(101)-oriented Ag₃Al₈Cu₄RbTe₁₆ surface in I-4 / r²SCAN (remark: may be polar) / surface energy 0.4 J/m2
(02-21)-oriented CaHfO₃ surface in R3c / r²SCAN / surface energy 1.6 J/m2
(10-1)-oriented C₆F₁₂Te₂ surface in P2₁/c / r2SCAN+rVV10 / surface energy 0.1 J/m2
(010)-oriented Cu₂GeSe₄Sr surface in Ama2 / r²SCAN / surface energy 0.5 J/m2
(001)-oriented NbNiSi surface in Pnma, spin-unpolarized / r²SCAN / surface energy 2.9 J/m2
(110)-oriented Ge₃₂PdSi₃₁ surface in P-43m / r²SCAN / surface energy 1.4 J/m2
(201)-oriented Ca₃IrZn₂ surface in Pnma / GGA-PBEsol / surface energy 0.7 J/m2
(10-10)-oriented Fe₃GaSi₂ surface in P6/mmm / r²SCAN / surface energy 1.8 J/m2
(110)-oriented Co₅Fe₃ surface in Cmmm / r²SCAN / surface energy 2.8 J/m2
(010)-oriented Ga₂IrNi₅ surface in Pbam / r²SCAN / surface energy 2.1 J/m2
(1-10)-oriented Hg₇In₃₂PtSe₂₄ surface in P1 / r2SCAN+rVV10 (remark: perhaps lowered by a distortion) / surface energy 0.4 J/m2
(211)-oriented As₁₆CuSn₈Zn₇ surface in I-4 / r²SCAN / surface energy 0.8 J/m2
(111)-oriented O₄Sr₂Zr surface in Pbam / r²SCAN / surface energy 0.9 J/m2
(013)-oriented weberite-type CrF₇MgNa₂ surface / r2SCAN+U / surface energy 0.7 J/m2
(20-1)-oriented Bi₃InS₆ surface in P2₁/m / r²SCAN (remark: perhaps lowered by a distortion) / surface energy 0.1 J/m2
(11-20)-oriented Cd₄Mg₁₂SeTe₁₅ surface in R3m / r²SCAN / surface energy 0.4 J/m2